Q: What does DFT-PBEsol give for antifluorite Mg2Ge [Fm-3m]?
A: The calculated energy gap between occupied and unoccupied states is 0.082 eV.

Task: estimate the DFT-PBEsol result for a neutral O interstitial in AlB2-type YB2 [P6/mmm] (24-atom cell).
Answer: DOS near E$_F$ (about ±0.4 eV) 0.285 states/eV per atom

Q: What does DFT-PBE give for a neutral vacancy on the titanium sublattice (site 1 of 7) in monoclinic ordered Hf$_{0.125}$Ti$_{0.875}$Si [No. 6] (32-atom cell, from the pure elements) (remark: doubtful: it includes the strain energy of another functional's geometry)?
A: The ΔE$_f$ is 3.4 eV.

Task: estimate the MACE-MPA-0 (machine-learned potential) result for arsenic on the selenium site in hexagonal WSeTe [No. 187] (1 in 8) (remark: doubtful: it includes the strain energy of another functional's geometry).
Answer: substitution energy E$_{sub}$ 1.3 eV

Task: estimate the PBE+SOC result for monoclinic In$_2$GaAlN$_4$ (indium gallium aluminum nitride) [No. 8].
Answer: CBM effective mass 0.11 m_0

Task: estimate the vdW-DF result for the rock-salt magnesium selenide (110) surface (5.8 Å film).
Answer: workfunction 4.5 eV

Q: What does DFT-PBEsol give for a neutral vacancy on the carbon sublattice (site 3 of 3) in orthorhombic TiWTaC$_3$ (titanium tungsten tantalum carbide) [No. 44] (30-atom cell, from the pure elements)?
A: The ΔE$_f$ is 0.0 eV.

Task: estimate the DFT (r2SCAN) result for Cs2PdI2Br4 [I4/mmm].
Answer: calculated bandgap energy 0.8 eV

Task: estimate the rev-vdW-DF2 result for a neutral gallium-on-selenium antisite (site 2 of 4) in trigonal ordered In$_{0.75}$Ga$_{0.25}$Se [No. 156] (32-atom cell, from the pure elements) (remark: doubtful).
Answer: ΔE$_f$ 2.6 eV

Task: estimate the PET-MAD-S 1.6+D3(BJ) (machine-learned potential) result for HfZrPt2Se8 [C2/m].
Answer: average volume per atom 23 A^3/atom

Q: What does r2SCAN+D4 give for a neutral vacancy on the gallium sublattice (next to 1 Ga and 3 S) in trigonal Ga$_3$InSe$_3$S [No. 156] (under +2% of biaxial strain in the (0001) plane (on the ordered crystal's own axes), 32-atom cell, from the pure elements) (remark: doubtful: it includes the strain energy of another functional's geometry)?
A: The ΔE$_f$ is 3.0 eV.

Task: estimate the r2SCAN+rVV10 result for a sheet of NbWTe3S.
Answer: DOS near E$_F$ (about ±0.4 eV) 0.564 states/eV per atom